crystal	symmetry	system	method	remark	result
a-InGaZnO4	-	O atom (bonded to 1 In and 2 Ga; 2.07 Å from the defect) at an O vacancy holding two H (charge +2; as one H on metal and a hydroxyl; the missing O was bonded to 1 Ga and 3 Zn; nearest metals Zn at 1.8 Å, Zn at 1.9 Å, Zn at 2.7 Å, Ga at 3.1 Å and In at 3.4 Å)	DFT (r2SCAN)	such values missed their lab check; a learned potential made the glass	C_Q (e²qQ/h) of ¹⁷O 5.23 MHz; quadrupole asymmetry parameter η 0.82
gaseous Nb(NtBu)F2⁺	-	singlet, cation of: (tert-butylimido)difluoroniobium	ωB97X-D3(BJ)	-	distance between the niobium and nitrogen atoms 1.692 Å; distance from central Nb to ligand F 1.837 Å; F–Nb–F valence angle 113 deg; angle subtended at Nb by F and N 105 deg
amorphous In-Ga-Zn oxide (In:Ga:Zn = 1:4:1)	-	Ga atom (bonded to 5 O; 2.39 Å from the defect) at an O vacancy holding one H (charge -1; as H on metal; the missing O was bonded to 3 Ga; nearest metals Ga at 1.8 Å, Ga at 2.2 Å, Ga at 2.4 Å, Ga at 2.8 Å and Zn at 3.2 Å)	LAK on r2SCAN geometries	such values missed their lab check; a learned potential made the glass; it may ionize in a larger cell; metals trap two of the electrons, and in HSE06 such forms are almost never as stable as charge +1	NQCC C_Q for Ga-71 19.8 MHz
the gas-phase dissociative ionization e⁻ + Se(NH2) → Se + NH2⁺ + 2 e⁻	-	-	B2GP-PLYP-D3(BJ)//ωB97X-D3(BJ)	not checked against measurements	thermochemical onset at 0 K 13.76 eV
gas-phase dissociative electron attachment e⁻ + Hf(CH2Ph)Cl3 → HfCl3 + CH2Ph⁻	-	-	ωB97M-V//ωB97X-D3(BJ)	not checked against measurements	thermochemical onset at 0 K 2.18 eV
amorphous Na2Si2O5	-	reaction Na-O + H2O → Na-OH + H-O of one molecule with one Na-O bond, at one 2.2 Å bond picked for a low transition state and for a low product, with the attacked Na bonded to 3 O, and the leaving O to 1 Si and 2 Na at angles of 87° and 145° to the bond	transition-state theory on r2SCAN+rVV10	not checked against measurements; a learned potential made the glass; other bonds change too; rough, as the saddle's unstable mode wasn't resolved; the product is barely a minimum; no tunnelling or back reaction	log10 of the pre-exponential factor in s⁻¹ at 25 °C, including the zero-point contribution 12.5; log10 of the pre-exponential factor in s⁻¹ at 400 °C, including the zero-point contribution 12.6; log10 of the pre-exponential factor in s⁻¹ at 900 °C, including the zero-point contribution 12.7
Si	-	interstitial Ti diffusion, path: the lowest for long-range travel, charge 0	hybrid DFT (HSE06)	an unconfirmed saddle; the same calculation in r2SCAN missed its lab check	migration volume (positive if pressure raises the barrier) 10.3 Å^3; minimum ∂Em/∂ε_biax over orientations, (001) plane, tensile strain positive -97 meV/%; maximum ∂Em/∂ε_biax over orientations, (001) plane, tensile strain positive -43 meV/%; min. dE_m/dε over orientations (uniaxial stress ∥ [110], tensile ε > 0) -104 meV/%; maximum strain derivative of the migration barrier over orientations, uniaxial stress along [110] (tensile strain positive) 13 meV/%
extra Se atom at an in-layer interstitial site of free-standing ML 2H-WSe2 at 2% tensile biaxial strain	-	-	r2SCAN+rVV10	such values missed their lab check	E(+1/+2) - E_VBM -0.33 eV; E_CBM - E(+1/+2) 1.79 eV; ε(+2/+1) vs. vacuum -5.77 eV
Ga(NMe2)3 adsorbed on bare Cu(111)	-	adsorbed without dissociation, 0.67/nm²	r2SCAN+rVV10	-	net QTAIM charge of the adsorbate -0.13 e; adsorption-induced work function change -0.87 eV
reactant complex (RC) for the ligand-exchange reaction SiHCl3 + Al(C2H5)3 → SiCl3CH2CH3 + AlH(C2H5)2 in the gas phase	-	spin multiplicity 1	ωB97M-V//ωB97X-D3(BJ)	not checked against measurements	enthalpy relative to the separated reactants at 298 K -24.6 kJ mol⁻¹
W-doped β-Ga2O3 (C2/m, 4.17% of Ga sites substituted, 1.6×10²¹ cm⁻³)	-	neutral dopant in a periodic supercell, site coordinated by 6 O, undoped r2SCAN lattice parameters, Cs site symmetry, without SOC	TASK on r2SCAN geometries	not checked against measurements; one dopant per cell can't show mixed charge states	number of free carriers each dopant contributes to the host bands 0.00
polar orthorhombic (Pca21) ZrO2 with Y on 6.25% of the cation sites and Nb on 6.25% of the cation sites	-	(001) film at 0% biaxial strain, one quasi-random Zr28Y2Nb2O64 cell, single domain, axis 1 the long one and 3 along the polarization as counted from fluorite	r2SCAN+rVV10	-	clamped-ion e33 0.66 C/m2; e33 − e33^(0), with e33^(0) the clamped-ion term -2.40 C/m2; elastic constant C33 without internal-strain relaxation 421 GPa
an O vacancy in amorphous Ga-Zn oxide (Ga:Zn = 1:1)	-	162-atom sample no. 6	DFT (r2SCAN)	a learned potential made the glass; not checked against measurements	mean relative energy of all O-site configurations, each locally relaxed only, vs. the lowest-energy structure found, charge +2 1.87 eV; σE over all O sites (q = +2, each only locally relaxed) 0.82 eV
O-O dimer formed by self-trapped holes (peroxide, defect charge +2) in a-In2O3	-	within a few angstroms of a valence-band-edge oxygen atom, originally with indium neighbors at 2.06, 2.15 and 2.17 Å, Fermi energy at the conduction band edge, with respect to the perfect film	hybrid DFT (HSE06)	a learned potential made the glass; not checked against measurements, and a related check on crystals missed; one site in one model	E_form, charge state +2 1.81 eV
hcp Pb	P6_3/mmc, No. 194	(11-20) single crystal, transport along [0001], fully diffuse surface scattering (p = 0)	r2SCAN + a Boltzmann size-effect model	the phonons aren't converged; the lattice has imaginary phonons at 295 K in one or more functionals	thin-film resistivity at 295 K and 5 nm thickness 29.7 μΩ-cm; thin-film resistivity at 295 K and 10 nm thickness 27.3 μΩ-cm; thin-film resistivity at 295 K and 20 nm thickness 26.1 μΩ-cm
α-cristobalite SiO2(101) with 4.9 F per nm²	-	ligand transfer F* + BCl3 → Cl* + BFCl2, which hands Cl to a top Si atom (originally bonded to 3 O and 1 F), 1.63 nm² cell	transition-state theory on HSE06-D3(BJ)//r2SCAN+rVV10	r2SCAN+rVV10 missed its lab check on barriers	log10(rate/s⁻¹) per free site, from the gas at 1 Torr and 150 °C -12.6; log10(rate/s⁻¹) per free site, from the gas at 1 Torr and 250 °C -10.1; log10(rate/s⁻¹) per free site, from the gas at 1 Torr and 350 °C -8.3; common logarithm of the elementary-step rate constant in s⁻¹ at 150 °C, referenced to the adsorbed state -5.6; common logarithm of the elementary-step rate constant in s⁻¹ at 250 °C, referenced to the adsorbed state -2.4; common logarithm of the elementary-step rate constant in s⁻¹ at 350 °C, referenced to the adsorbed state -0.2